Calculated properties

When monoclinic Ca$_5$N$_2$SeS (Cm) is calculated with SevenNet-0 (machine-learned potential), the enthalpy of mixing ΔH$_{mix}$ from the C2/m end members Ca$_5$N$_2$Se$_2$ and Ca$_5$N$_2$S$_2$ is 1.398 meV/atom.
We ran rev-vdW-DF2 on monoclinic GaAl$_6$NP$_6$ (Cm) and found that its theoretical largest E$_g$ near the Fermi energy is 1.002 eV and its theoretical highest occupied to lowest unoccupied eigenvalue gap is 1.002 eV.
We ran PBEsol on MnSn (P6/mmm) and found that its formation energy per atom is -0.04 eV per atom.
We ran LDA on monoclinic Ti$_2$V$_2$C$_3$ (010) (C2/m) (7.5 Å slab) and found that its D(E) averaged from about 0.2 eV below to about 0.2 eV above E$_F$ is 0.565 states/eV per atom.
When cubic Ti$_6$Ga$_2$O (111) (Fm$\bar{3}$m) (9.3 Å slab) is calculated with PBEsol, the specific surface energy is 2.40 J/m^2.
We ran r2SCAN+SOC on monoclinic CsGaSe$_2$ (001) (C2/c) (11.3 Å slab) and found that its electron affinity is 2.45 eV.
We ran HSE06 on Pb2HgO2Cl2 (C2/m) and found that its theoretical band gap E$_g$ is 3.38 eV.
We ran optB88-vdW on a neutral Mo-on-Ta antisite (site 2 of 2) in a sheet of Ta2Mo3S10 (30-atom cell, from the pure elements) (remark: doubtful: it includes the strain energy of another functional's geometry) and found that its defect formation energy is 0.66 eV.
We ran LDA on orthorhombic GaAlAsSb (100) (Pmm2) (18.8 Å slab) and found that its valence band maximum below the vacuum level is 4.88 eV.
When hexagonal V$_4$AuAsN$_2$ (P$\bar{6}$m2) is calculated with HSE06 (remark: doubtful: it includes the strain energy of another functional's geometry), the formation energy per atom is -0.72 eV per atom.
When hexagonal Ba$_4$Nb$_2$O$_9$ (P6$_3$/m) is calculated with HSE06, the theoretical largest E$_g$ near the Fermi energy is 5.156 eV and the theoretical highest occupied to lowest unoccupied eigenvalue gap is 5.156 eV.
We ran PBEsol on tetragonal MgMnAu$_2$ (P4/mmm) and found that its unit-cell edge length a is 3.174 Å, its cell parameter along the c axis is 6.549 Å, its ρ is 11.91 g/cm^3, its average distance from each atom to its closest neighbor is 2.754 Å and its shortest interatomic distance d$_{min}$ is 2.729 Å.
We ran r2SCAN-L on a freestanding sheet of rhombohedral Sc$_2$PTe$_2$ (R$\bar{3}$m) (layer count 2) and found that its workfunction is 5.57 eV.
When tetragonal LaNiRhSn$_2$ (P4/nmm) is calculated with HSE06, the D(E) averaged from about 0.2 eV below to about 0.2 eV above E$_F$ is 0.375 states/eV per atom.
We ran HSE03+SOC on tetragonal BaPt$_2$Al$_2$ (100) (P4/nmm) (6.6 Å slab) (remark: doubtful) and found that its D(E) averaged from about 0.2 eV below to about 0.2 eV above E$_F$ is 0.343 states/eV per atom.
When B substituting for C (site 4 of 4) in Ta7VC8 (P-1) (1 in 16) is calculated with r2SCAN+SOC (remark: doubtful: it includes the strain energy of another functional's geometry), the substitution energy is 0.08 eV.
We ran HSEsol+SOC on a (001) thin film of MgScNi (~8 Å thick, indexed on the ordered crystal's axes, outermost Mg replaced by In) and found that its workfunction is 3.81 eV.
When a Bi$_{\mathrm{Si}}$ center in monoclinic ZnTiSiO$_5$ (Cc) (1 out of 4) is calculated with PET-OMat-S (machine-learned potential), the substitution energy is 6.92 eV.
We ran HSE06 on orthorhombic YbBr$_2$ (001) (Pnnm) (10.6 Å slab) (remark: 4f levels left out) and found that its theoretical band gap E$_g$ is 5.31 eV.
We ran HSE06 on orthorhombic Sn$_5$Si (Cmc2$_1$) and found that its enthalpy of mixing ΔH$_{mix}$ with respect to pure Cmcm silicon and Cmcm tin is 68.31 meV/atom.
We ran SevenNet-l3i5 (machine-learned potential) on monoclinic Mg$_4$Zr$_4$Pd$_3$Pt$_5$ (Cm) and found that its G$_H$ is 26.42 GPa, its E$_{Hill}$ is 74.09 GPa, its maximum zone-centre phonon frequency ω$_{max}$ of the modelled cell is 305.5 cm^-1, its enthalpy of mixing ΔH$_{mix}$ from the P63/mmc end members MgZrPd$_2$ and MgZrPt$_2$ is -18.17 meV/atom, its isotropic Poisson ratio (VRH) is 0.402 and its v$_L$ (polycrystal) is 4.032 km/s.
When the (100) surface of TiMoVO6 (P42nm) (9.4 Å film) is calculated with MACE-MPA-0 (machine-learned potential), the specific surface energy is 0.71 J/m^2.
When SnSi7Ge8 (P3m1) is calculated with GFN1-xTB (tight binding), the bulk modulus B is 75 GPa.
We ran LDA on a neutral K$_{\mathrm{Ca}}$ center in monoclinic K$_2$CaSnO$_4$ (P2/m) (32-atom host supercell) and found that its total spin moment m$_s$ of the cell is 1 μ_B and its largest on-site spin moment is 0.179 μ_B.
We ran PBEsol+DMFT on a Sn$_{\mathrm{Al}}$ center in cubic VMnFeAl (F$\bar{4}$3m) (1 out of 8) and found that its largest persistent d-electron local moment in the paramagnet is 0.589 μ_B and its instantaneous d-shell moment (maximum over sites) is 1.980 μ_B.
We ran rev-vdW-DF2 on a sheet of ZrTiS4 (P2/m) (2 layers) and found that its directional harmonic mean hole mass ⟨1/m$_h$*⟩⁻¹ is 0.206 m₀.
We ran r2SCAN+D3(BJ)-ATM on a neutral V$_{\mathrm{K}}$ center (4-fold site) in monoclinic K$_3$LiIrO$_4$ (C2/c) (36-atom host supercell) and found that its total spin moment m$_s$ of the cell is 11 μ_B and its largest on-site spin moment is 1.285 μ_B.
We ran SevenNet-l3i5 (machine-learned potential) on the (001) surface of InTaO4 (C2/m) (13.2 Å film) and found that its specific surface energy is 0.97 J/m^2.
When orthorhombic TiIrGe (001) (Pnma) (7.3 Å slab) is calculated with PBEsol, the workfunction is 4.20 eV.
When tetragonal KCdAs (100) (P4/nmm) (9.0 Å slab) is calculated with r²SCAN, the valence band maximum below the vacuum level is 3.28 eV.
When a freestanding sheet of rhombohedral Ta$_2$CSb$_2$ (R$\bar{3}$m) (1L) is calculated with r2SCAN+rVV10, the theoretical band gap E$_g$ is 0.00 eV.
When a neutral W$_{\mathrm{Nb}}$ center in rhombohedral Nb$_3$W (R$\bar{3}$m) (32-atom host supercell) is calculated with r²SCAN, the D(E) averaged from about 0.4 eV below to about 0.4 eV above E$_F$ is 1.056 states/eV per atom.